Simulation summary

[HSE06 on r2SCAN+rVV10 geometries] a free-standing (001) film of 2 cation layers cut from tetragonal (P42/nmc) Hf0.5Zr0.5O2, indexed on a 3.6 × 3.6 × 5.2 Å cell, Hf and Zr in alternate planes, with 2 H2O taken up on each face per 26 Å² cell (remark: not checked against measurements; the film left that phase as it relaxed, and what it became depends on the search; sensitive to the arrangement of H; the k-mesh can miss a band edge): average ionization potential of the two surfaces = 6.46 eV, electron affinity averaged over both surfaces = 0.77 eV, calculated energy band gap (counting any surface states) = 5.7 eV
[one-shot HSE06 on r2SCAN+rVV10 orbitals and geometries] unsupported (201) nanosheet comprising 8 cationic layers of antipolar Pbca-ZrO2, indices in the a, b, c = 10.1, 5.3, 5.1 Å setting, adsorbate-free (remark: this method missed its lab check; the k-mesh can miss a band edge): IP (bulk VBM, average of both sides) = 7.17 eV
[HSE06 on r2SCAN+rVV10 geometries] free-standing HfO2 slab (parent phase: polar orthorhombic Pca21, orientation: (011), cation layers: 8), polar axis along c, under +3% biaxial strain, clean surfaces labeled by the as-cut polarization (remark: not checked against measurements; the film left that phase as it relaxed, and what it became depends on the search; the k-mesh can miss a band edge): ionization potential of the positively poled surface = 6.99 eV, ionization potential (IP) of the negative polar face = 6.98 eV, electron affinity of the positive polar surface = 1.55 eV, EA (negative polar face) = 1.55 eV, calculated energy band gap (counting any surface states) = 5.4 eV